Computed values

According to r2SCAN, P at an interstitial site (P_i) in IrO2 (P4_2/mnm) (P_PH3 = P_H2 = 1 bar, solid solution only, compounds not considered) (remark: not checked against measurements) has a log10 of the equilibrium concentration of dissolved P in atoms per host atom at 100 °C of -22.2, a log10 of the equilibrium concentration of dissolved P in atoms per host atom at 400 °C of -12.3 and a log10 of the equilibrium concentration of dissolved P in atoms per host atom at 800 °C of -7.5.

At the HISS level, an O vacancy near the interface of an amorphous Al2O3 layer on a WSe2 monolayer (3.2 Å deep in the a-Al2O3 layer measured from interface 1, bonded to 4 Al) (remark: one site in one model; shallow levels aren't counted; includes a wider rearrangement of the stack; the defect moves or rebonds away from this site; a lower structure may be missing) shows a q (stable for all E_F in the 1L-WSe2 gap) of 2 e.

At the HSE06 (relaxed in HSE06) level, interstitial Cl in amorphous Ga-Zn oxide (Ga:Zn = 1:1) (remark: a learned potential made the glass; not checked against measurements; a lower hop is often missed; one hop doesn't show how mobile it is) shows a site-to-site standard deviation of the lowest single-hop migration barrier of Cl in charge state -1 of 0.67 eV.

At the r2SCAN level, a Ga atom (bonded to 4 O; 3.97 Å from the defect) at an O vacancy holding one H (charge -1; as H on metal; the missing O was bonded to 3 Ga; nearest metals Ga at 1.5 Å, Ga at 1.9 Å, Ga at 2.0 Å, Zn at 2.5 Å and Zn at 3.4 Å) in a-GaZnO (Ga:Zn = 1:2) (remark: not checked against measurements; a learned potential made the glass; it may ionize in a larger cell; metals trap two of the electrons, and in HSE06 such forms are almost never as stable as charge +1; without the cell's charged background, about 0.2 eV higher per unit of positive charge; with the core hole its sign may differ) shows an initial-state Ga 1s binding energy relative to the average for gallium in the defect-free film of 0.32 eV and an initial-state Ga 1s core-level binding energy shift relative to the same atom in the defect-free structure of -0.19 eV.

According to DD-PBE0 on HSE06 geometries, a complex of Sr substituting for Zr and C substituting for O (SrZr–CO) in monoclinic ZrO2 (P2_1/c) (charge +1, spin 1/2, on the O site with 3 Zr at a mean 2.09 Å, about C1 symmetry, nucleus: Sr with 6 O at 2.31 to 2.44 Å and 1 C at 2.54 Å, part of the defect, 2.54 Å from the atom with the most spin) (remark: this charge is never the stable one; the isotropic part lacks core polarization) has a ⁸⁷Sr Fermi contact constant a of 2.31 MHz and a b(⁸⁷Sr) (hyperfine convention A∥ = a + 2b) of -0.96 MHz.

At the BEEF-vdW on rev-vdW-DF2 geometries level, an ordered monolayer of the phosphonic acid C4H11O3P (R-PO(OH)2 → RPO3* + H2, R = butyl) on pristine (110) face of NiAl (grafting density 3.46 molecules/nm², 2 per simulation cell) (remark: not checked against measurements; the molecules pull a cation off the surface, and may etch it) shows a monolayer formation energy per molecule from the uncoated substrate and the vapor (negative values favorable) of -2.80 eV.

At the r2SCAN level, a Ga atom (bonded to 5 O at 1.85 to 1.97 Å) in amorphous In-Ga-Zn oxide (In:Ga:Zn = 1:4:1) (defect-free, quenched sample 8) (remark: such values missed their lab check; a learned potential made the glass) shows a C_Q (e²qQ/h) of ⁷¹Ga of 19.7 MHz and a η (EFG) of 0.03.

According to PBEsol, a perovskite CaTiO3 supercell of 8 formula units with 1 Ti replaced by In and another 1 by Nb (most stable configuration found, fully relaxed, P1 symmetry, pseudocubic a ≤ b ≤ c) (remark: the same calculation in PBEsol on the r2SCAN+rVV10 structure missed its lab check) has an ε_∞,aa of 5.72, a b-axis optical permittivity of 5.67 and an ε_∞ along c of 5.62.